| Crystal | Space group | System | Theory | Remark | Result |
|---|---|---|---|---|---|
| AuCu$_{3}$S$_{2}$ | R32 | under uniaxial strain of +1.5% in the [0001] direction | GW (G0W0 from r²SCAN) | doubtful: the step to a band edge, which was taken from another method's bands, may not hold here | calculated band gap 1.5 eV |
| Co2Ga2Ge | P-3m1 | - | N12 | - | formation energy -0.4 eV per atom |
| Mg2PbZnS4 | P3m1 | - | GGA-PBEsol | - | formation energy -0.9 eV per atom |
| In$_{3}$Fe | P4$_{2}$/mnm | in the unit cell of RuIn$_{3}$ | GGA-PBEsol | - | density of states within about 0.4 eV of the Fermi level 0.642 states/eV per atom; spin polarisation near the Fermi level -24.37 %; largest spin moment on one atom 1.356 μB |